compound  theory  remark  result
interstitial F in amorphous In-Ga-Zn oxide (In:Ga:Zn = 1:3:6)  DD-PBE0  a learned potential made the glass; not checked against measurements; a lower hop is often missed; one hop doesn't show how mobile it is  σ(Ea) over sites, lowest single hop of F, q = -1 0.48 eV
Cl on O's site in amorphous In-Ga-Zn oxide (In:Ga:Zn = 3:1:1)  HSE06  a learned potential made the glass; not checked against measurements; a lower hop is often missed; one hop doesn't show how mobile it is  σ(Ea) over sites, lowest single hop of Cl, q = +1 0.89 eV
interstitial O in amorphous In-Ga-Zn oxide (In:Ga:Zn = 3:2:1)  HSE06  a learned potential made the glass; not checked against measurements; it may sooner change its charge at most sites; a lower hop is often missed  standard deviation over sites of the lowest single-hop barrier (charge 0, the O-O bond passes to another pair of O) 0.29 eV
a-SnO2 with interstitial H  DD-PBE0  a learned potential made the glass; not checked against measurements; only 4 of 18 sites gave a value; in r2SCAN it would probably ionise first at some sites; a larger cell would probably lower r2SCAN's barrier at some sites  σ_sites of the minimum single-hop barrier for H moving from a metal to a hydroxyl, q = -1 0.43 eV
O at an interstitial site in amorphous In-Ga-Zn oxide (In:Ga:Zn = 1:4:1 at. ratio)  r2SCAN  a learned potential made the glass; not checked against measurements; it may sooner change its charge at most sites; a lower hop is often missed  standard deviation over sites of the lowest single-hop barrier (charge 0, the O-O bond passes to another pair of O) 0.26 eV
fluorine substituting for oxygen in amorphous indium gallium zinc oxide (In:Ga:Zn = 2:1:1)  DD-PBE0  a learned potential made the glass; not checked against measurements; a lower hop is often missed; one hop doesn't show how mobile it is  σ(Ea) over sites, lowest single hop of F, q = +1 0.63 eV
interstitial O in a-InGaZnO4 at a reduced density of 5.53 g/cm³  DD-PBE0  a learned potential made the glass; not checked against measurements; it may sooner change its charge at some sites; a lower hop is often missed  standard deviation over sites of the lowest single-hop barrier (charge -2, the spare oxide ion moves on) 0.36 eV
fluorine substituting for oxygen in amorphous indium gallium zinc oxide (In:Ga:Zn = 4:1:1)  r2SCAN  a learned potential made the glass; not checked against measurements; a lower hop is often missed; one hop doesn't show how mobile it is  σ(Ea) over sites, lowest single hop of F, q = +1 0.57 eV
fluorine incorporated in place of oxygen in an amorphous In-Zn-O network (In-to-Zn ratio of 5 to 1)  r2SCAN  a learned potential made the glass; not checked against measurements; a lower hop is often missed; one hop doesn't show how mobile it is; the sites that gave a value needn't be typical  σ(Ea) over sites, lowest single hop of F, q = +1 0.48 eV
interstitial H in amorphous In-W oxide (In:W = 14:1)  HSE06 (relaxed in HSE06)  a learned potential made the glass; not checked against measurements; in r2SCAN it would probably ionise first at most sites  site-to-site standard deviation of the lowest H hopping barrier, metal-to-metal hops, q = -1 0.38 eV
a-In-Zn-O (In:Zn = 1:5) containing an Cl_i defect  HSE06 (relaxed in HSE06)  a learned potential made the glass; not checked against measurements; a lower hop is often missed; one hop doesn't show how mobile it is  σ(Ea) over sites, lowest single hop of Cl, q = -1 0.36 eV
fluorine substituting for oxygen in amorphous indium gallium zinc oxide (In:Ga:Zn = 5:1:6)  r2SCAN  a learned potential made the glass; not checked against measurements; a lower hop is often missed; one hop doesn't show how mobile it is  σ(Ea) over sites, lowest single hop of F, q = +1 0.54 eV
vacant O site in amorphous In–Si oxide (In:Si = 5:1)  r2SCAN  a learned potential made the glass; not checked against measurements  σ_sites of the minimum single-hop vacancy hopping barrier, q = +2 0.42 eV
chlorine substituting for oxygen in amorphous indium gallium zinc oxide (In:Ga:Zn = 2:3:1)  HSE06  a learned potential made the glass; not checked against measurements; a lower hop is often missed; one hop doesn't show how mobile it is; the sites that gave a value needn't be typical  σ(Ea) over sites, lowest single hop of Cl, q = +1 0.37 eV
a-In-Zn-O (In:Zn = 1:3) containing an O_i defect  r2SCAN  a learned potential made the glass; not checked against measurements; it may sooner change its charge at most sites; a lower hop is often missed  standard deviation over sites of the lowest single-hop barrier (charge 0, the O-O bond passes to another pair of O) 0.26 eV